DFT results

weissbergite (thallium antimony sulfide) in P-1, (001) facet, slab thickness = 11.2 Å by r2SCAN+SOC => E_vac − E_VBM 5.36 eV
W2S3Te in C2/m, free-standing 2D crystal, N = 4 layers by HISS => E_vac − E_VBM 4.72 eV
Rb2RhF6 in P-3m1, (11-20) facet, slab thickness = 5.9 Å by PBEsol => E_vac − E_VBM 5.51 eV
La5PAs4 in Immm, (010) facet, slab thickness = 12.2 Å by HISS (remark: doubtful: this k-mesh is coarse for a metal) => E_vac − E_VBM 4.05 eV
ReOF2, Bi substituting for Re in a sheet, 1 in 8 by r2SCAN+rVV10 (remark: doubtful) => E_vac − E_VBM 7.01 eV
Zn2Ge3O8 in C2/m, (100) surface, 9.6 Å film by HISS => E_vac − E_VBM 8.09 eV
KNaPH in P3m1, (11-20) facet, slab thickness = 7.4 Å by PBEsol => E_vac − E_VBM 2.75 eV
Ga4AlSb5 in I-4m2, (100) facet, slab thickness = 4.3 Å by r2SCAN => E_vac − E_VBM 5.11 eV
Zn2Sn2GeO8 in C2/m, (100) facet, slab thickness = 10.4 Å by PBEsol => E_vac − E_VBM 7.30 eV
rubidium hydrogen sulfide (RbHS) in R3m, (11-20) facet, slab thickness = 12.9 Å by HSE12s => E_vac − E_VBM 5.34 eV
SnZnSe2 in P63mc, sheet, 2 layers by HISS (remark: doubtful) => E_vac − E_VBM 7.03 eV
MgCoO3 in R-3, (0001) facet, slab thickness = 9.0 Å by HISS => E_vac − E_VBM 10.09 eV
Pb4CdTe5, (100)-oriented film, thickness ≈ 8 Å, indexed as {322} in the underlying cubic cell by PBEsol+D3(BJ) => E_vac − E_VBM 4.60 eV
Li4SrBi2 in R-3m, (11-20) facet, slab thickness = 11.9 Å by HSE06 => E_vac − E_VBM 4.20 eV
CdHgSe2 in Cm, (010) facet, slab thickness = 10.8 Å by PBEsol => E_vac − E_VBM 5.43 eV
BaAgSb in I4_1md, (100) facet, slab thickness = 4.7 Å by r2SCAN => E_vac − E_VBM 2.43 eV